Computed values

A 2D slab of ordered Hf0.5Zr0.5AsI was studied in LDA, where its wavenumber of the lowest-lying optical phonon at the Brillouin zone centre (negative if imaginary) equals 41.20 cm⁻¹.
CN2NbW2 (P-6m2) was studied in PET-OMAD-S (machine-learned potential), where its wavenumber of the lowest-lying optical phonon at the Brillouin zone centre (negative if imaginary) equals 137.9 cm⁻¹.
ZrMoN2 (P-6m2) was studied in vdW-DF-cx, where its wavenumber of the lowest-lying optical phonon at the Brillouin zone centre (negative if imaginary) equals 122.3 cm⁻¹.
chalcopyrite copper gallium diselenide was studied in PET-OMAD-S+D3(BJ) (machine-learned potential), where its wavenumber of the lowest-lying optical phonon at the Brillouin zone centre (negative if imaginary) equals 55.41 cm⁻¹.